{"compound": "Y4CTe2S", "space_group": "P2/m", "method": "DFT (r2SCAN)", "optical absorption per unit volume of a small spherical particle in water between 400 and 700 nm [μm²/μm³]": 14, "optical absorption per unit volume of a small spherical particle in water between 700 and 1350 nm [μm²/μm³]": 9.2}
{"compound": "monoclinic Ag5SbO4", "space_group": "No. 12", "method": "DFT (r2SCAN)", "optical absorption per unit volume of a small spherical particle in water between 400 and 700 nm [μm²/μm³]": 15, "optical absorption per unit volume of a small spherical particle in water between 700 and 1350 nm [μm²/μm³]": 14}
{"compound": "cubic MgPdCuGa", "space_group": "No. 216", "method": "DFT (r2SCAN)", "optical absorption per unit volume of a small spherical particle in water between 400 and 700 nm [μm²/μm³]": 29, "optical absorption per unit volume of a small spherical particle in water between 700 and 1350 nm [μm²/μm³]": 0.94}
{"compound": "orthorhombic Ca2Pd2ZnGa", "space_group": "No. 72", "method": "DFT (r2SCAN)", "optical absorption per unit volume of a small spherical particle in water between 400 and 700 nm [μm²/μm³]": 35, "optical absorption per unit volume of a small spherical particle in water between 700 and 1350 nm [μm²/μm³]": 2.9}